Calculated properties

compound; symmetry; functional; mean atomic volume [Å³ per atom]
TiRuAs; P-62m, no. 189; HSE06; 14.7